Simulation summary

| formula | symmetry | system | theory | remark | result |
|---|---|---|---|---|---|
| TiSn3O8 | Immm | -1% biaxial strain in the (001) plane | HSE | - | V/N 11 Å^3/atom |
| InN4PZn2 | #82 | - | v2-sregTM | - | electron effective mass 0.24 m_0 |
| Cd3PbS4 | #6 | +2.25% biaxial strain in the (001) plane, other dimensions held | HSE | - | theoretical minimum direct band gap 2.541 eV; directional harmonic mean hole mass ⟨1/mh*⟩⁻¹ 0.817 m_0; E(ε) − E(0) 8.444 meV per atom; mean in-plane normal stress in the tension-positive convention 2.338 GPa |
| Li2NbSe4V | #187 | - | PET-OMat-S (machine-learned potential) | - | incompressibility 63 GPa |
| FeCo4In5 | P4/mmm | - | r²SCAN | doubtful | spin polarisation of the electronic states near the Fermi level -38.70 % |
| VRu2Ga | P4/mmm | - | vdW-DF-cx | doubtful: it includes the strain energy of another functional's geometry | relative energy vs. Fm-3m ordering 40.77 meV per atom |
| LaN2Zr | #166 | +0.75% biaxial strain in the (0001) plane | r²SCAN | - | (0001) out-of-plane strain -0.540 % |
| Cd4GeTe5 | R-3m | - | GGA-PBEsol | - | ΔEf -0.2 eV per atom |